Calculated properties

Within HSE06-D3(BJ)//r2SCAN+rVV10, the reaction Bi (adatom) + Si (top layer) → Bi (top layer) + Si (adatom) (incorporation of an adatom) on clean strained-Si (001) surface (2×1, −3.0% in-plane strain) (slab model with a 2.22 nm² lateral cell) (remark: not checked against measurements) is found to have an incorporation energy (negative if favourable) of -0.25 eV. Within rev-vdW-DF2//r2SCAN+rVV10, the reaction N (adatom) + Si (top layer) → N (top layer) + Si (adatom) (incorporation of an adatom) on clean strained-Si (001) surface (2×1, +3.0% in-plane strain) (slab model with a 2.51 nm² lateral cell) (remark: not checked against measurements; a bare dimer is flat rather than buckled in some state; its electronic state is in doubt; on this stretched face a flat dimer may be lower) is found to have an incorporation energy (negative if favourable) of 0.25 eV.